Computed values

At the r2SCAN meta-GGA level, an AlNiPdTi(110) slab [F4̄3m] (8.5 Å slab) shows an electronic DOS in a window of about ±0.2 eV centered on the Fermi energy of 0.678 states/eV per atom. According to DFT (PBEsol), a MoTaW₂(110) slab [P4mm] (4.5 Å slab) has an electronic DOS in a window of about ±0.2 eV centered on the Fermi energy of 1.183 states/eV per atom. At the r²SCAN+D3(BJ)-ATM level, a C₂GaSTi₄(112̄0) slab [P6̄m2] (7.8 Å slab) shows an electronic DOS in a window of about ±0.2 eV centered on the Fermi energy of 0.572 states/eV per atom. According to DFT-LDA, Ge₂Ni₆Si [P6̄2m] has an electronic DOS in a window of about ±0.2 eV centered on the Fermi energy of 0.321 states/eV per atom. According to DFT (PBEsol), a BiF₂Sr₂(101) slab [I4/mmm] (3.9 Å slab) has an electronic DOS in a window of about ±0.2 eV centered on the Fermi energy of 0.395 states/eV per atom. According to BEEF-vdW, SrCa5Zn4 [P4/mmm] has an electronic DOS in a window of about ±0.2 eV centered on the Fermi energy of 0.839 states/eV per atom. According to DFT (PBEsol), a film, in (112̄0) orientation, of Au₂Ga₂SnSr (≈9 Å thick, Au → Cd substitution at the outermost Au sites) has an electronic DOS in a window of about ±0.2 eV centered on the Fermi energy of 0.402 states/eV per atom. At the r2SCAN meta-GGA level, Ag₃Te₂ [P4̄2₁m] shows an electronic DOS in a window of about ±0.2 eV centered on the Fermi energy of 0.779 states/eV per atom. According to r2SCAN meta-GGA, a C₂Mn₂Sr(100) slab [I4/mmm] (3.5 Å slab) has an electronic DOS in a window of about ±0.2 eV centered on the Fermi energy of 0.478 states/eV per atom, a spin polarisation in the vicinity of the Fermi level of 16.06 % and a maximum atom-resolved spin moment of 1.765 μ_B. According to HSE06 hybrid DFT, CN₃Nb₂Ti₂ [C2/m] has an electronic DOS in a window of about ±0.2 eV centered on the Fermi energy of 0.250 states/eV per atom. According to r²SCAN+SOC, a Hf₂N₃Y(112̄0) slab [P3̄m1] (9.7 Å slab) has an electronic DOS in a window of about ±0.2 eV centered on the Fermi energy of 0.353 states/eV per atom. According to DFT-LDA, a Co₃PdPt(112̄0) slab [R3m] (7.9 Å slab) has an electronic DOS in a window of about ±0.2 eV centered on the Fermi energy of 1.154 states/eV per atom, a spin polarisation in the vicinity of the Fermi level of -67.17 % and a maximum atom-resolved spin moment of 2.030 μ_B. At the HSE06 hybrid DFT level, a Ga₂NTi₃(001) slab [P4₁32] (10.2 Å slab) shows an electronic DOS in a window of about ±0.2 eV centered on the Fermi energy of 0.401 states/eV per atom. According to HSE06 hybrid DFT, AlSi₂Zr₂ [C2/c] has an electronic DOS in a window of about ±0.2 eV centered on the Fermi energy of 0.379 states/eV per atom. According to r2SCAN meta-GGA, HfMoSi₄ [P4/mmm] has an electronic DOS in a window of about ±0.2 eV centered on the Fermi energy of 0.250 states/eV per atom. According to DFT (PBEsol), a film, in (101̄1) orientation, of AlB₂ (≈10 Å thick, Al → In substitution at the outermost Al sites) has an electronic DOS in a window of about ±0.2 eV centered on the Fermi energy of 0.143 states/eV per atom. According to r²SCAN+SOC, an Al₈GeIr₂(010) slab [C2/m] (21.4 Å slab) has an electronic DOS in a window of about ±0.2 eV centered on the Fermi energy of 0.281 states/eV per atom. At the HSE06 hybrid DFT level, the (100) surface of SrAg2GaSi [I4mm] (8.9 Å film) shows an electronic DOS in a window of about ±0.2 eV centered on the Fermi energy of 0.248 states/eV per atom. According to r²SCAN+D3(BJ)-ATM, a Ga₂OSc₄(100) slab [I4/mmm] (6.3 Å slab) has an electronic DOS in a window of about ±0.2 eV centered on the Fermi energy of 1.012 states/eV per atom. At the r²SCAN+D3(BJ) level, an Al₆Cu₃Rh(112̄0) slab [P3m1] (6.2 Å slab) (remark: doubtful) shows an electronic DOS in a window of about ±0.2 eV centered on the Fermi energy of 0.304 states/eV per atom. According to DFT (PBEsol), a Cu₂MnRh₅(100) slab [I4/mmm] (5.6 Å slab) has an electronic DOS in a window of about ±0.2 eV centered on the Fermi energy of 1.420 states/eV per atom, a spin polarisation in the vicinity of the Fermi level of 23.36 % and a maximum atom-resolved spin moment of 3.443 μ_B. At the DFT (PBEsol) level, an Au₃Bi₂In₂(001) slab [C2/m] (17.2 Å slab) shows an electronic DOS in a window of about ±0.2 eV centered on the Fermi energy of 0.370 states/eV per atom. At the HSE12s level, MgPt₄Sc₅ [P4/mmm] (remark: doubtful) shows an electronic DOS in a window of about ±0.2 eV centered on the Fermi energy of 0.505 states/eV per atom. At the TM level, a Ge₃LaPt(100) slab [I4mm] (4.5 Å slab) shows an electronic DOS in a window of about ±0.2 eV centered on the Fermi energy of 0.451 states/eV per atom. According to r2SCAN meta-GGA, the (10-10) surface of Ca3Pd2In3Ge [P-62m] (6.6 Å film) (remark: doubtful) has an electronic DOS in a window of about ±0.2 eV centered on the Fermi energy of 0.489 states/eV per atom. At the r2SCAN meta-GGA level, a BNi₆Sc₂(111) slab [Fm3̄m] (13.0 Å slab) shows an electronic DOS in a window of about ±0.2 eV centered on the Fermi energy of 0.426 states/eV per atom. According to PBEsol+SOC, CoErSi₂ [Cmcm] has an electronic DOS in a window of about ±0.2 eV centered on the Fermi energy of 1.948 states/eV per atom, a maximum atom-resolved spin moment of 2.415 μ_B and a largest orbital moment magnitude on any atom of 3.370 μ_B. At the HISS level, a nanosheet of Pt₂S₂Se₄Ta [Cm] (2 monolayers) shows an electronic DOS in a window of about ±0.2 eV centered on the Fermi energy of 0.273 states/eV per atom. At the rev-vdW-DF2 level, an InIr₄Y₅(110) slab [P4/mmm] (9.4 Å slab) (remark: doubtful) shows an electronic DOS in a window of about ±0.2 eV centered on the Fermi energy of 0.640 states/eV per atom. At the DFT (PBEsol) level, a film, in (100) orientation, of IrLa₃ (≈11 Å thick, La → Ce substitution at the outermost La sites) shows an electronic DOS in a window of about ±0.2 eV centered on the Fermi energy of 2.010 states/eV per atom, a spin polarisation in the vicinity of the Fermi level of 33.77 % and a maximum atom-resolved spin moment of 0.840 μ_B. According to r2SCAN meta-GGA, a film, in (010) orientation, of InRuZr (thickness ≈ 12 Å, indexed as {001} in the underlying tetragonal cell, Zn substituted for the outermost In) has an electronic DOS in a window of about ±0.2 eV centered on the Fermi energy of 0.673 states/eV per atom. At the HSE06 hybrid DFT level, Ta3B2 [P4/mbm] shows an electronic DOS in a window of about ±0.2 eV centered on the Fermi energy of 0.221 states/eV per atom.